{"formula": "tetragonal Pt₇InGe₂Bi₂", "sg": "#139", "xc": "r²SCAN", "absorptive part ε_2 of the interband dielectric function averaged from 800 to 2500 nm": 43}
{"formula": "CoNiAs4", "sg": "P2/m", "xc": "r²SCAN", "absorptive part ε_2 of the interband dielectric function averaged from 800 to 2500 nm": 16}
{"formula": "tetragonal YRu₂IrB", "sg": "#123", "xc": "r²SCAN", "absorptive part ε_2 of the interband dielectric function averaged from 800 to 2500 nm": 23}
{"formula": "rhombohedral USb", "sg": "#166", "xc": "r2SCAN+rVV10", "absorptive part ε_2 of the interband dielectric function averaged from 800 to 2500 nm": 15}
{"formula": "orthorhombic TaNb₂Sn", "sg": "#40", "xc": "r²SCAN", "absorptive part ε_2 of the interband dielectric function averaged from 800 to 2500 nm": 40}
{"formula": "tetragonal Hf₃Ag₂", "sg": "#139", "xc": "r²SCAN", "absorptive part ε_2 of the interband dielectric function averaged from 800 to 2500 nm": 29}
{"formula": "orthorhombic Ca₂Rh₂AsP", "sg": "#26", "xc": "r²SCAN", "absorptive part ε_2 of the interband dielectric function averaged from 800 to 2500 nm": 15}
{"formula": "monoclinic Sc₈RhPt₂", "sg": "#12", "xc": "r²SCAN", "absorptive part ε_2 of the interband dielectric function averaged from 800 to 2500 nm": 30}
{"formula": "orthorhombic CaLaNiPd", "sg": "#38", "xc": "r²SCAN", "absorptive part ε_2 of the interband dielectric function averaged from 800 to 2500 nm": 29}
{"formula": "tetragonal Ca₂Au₃ZnSn₄", "sg": "#115", "xc": "r²SCAN", "absorptive part ε_2 of the interband dielectric function averaged from 800 to 2500 nm": 27}
{"formula": "Ti4ZnPN2", "sg": "P-6m2", "xc": "r²SCAN", "absorptive part ε_2 of the interband dielectric function averaged from 800 to 2500 nm": 42}
{"formula": "rhombohedral Hf₆ON", "sg": "#148", "xc": "r²SCAN", "absorptive part ε_2 of the interband dielectric function averaged from 800 to 2500 nm": 26}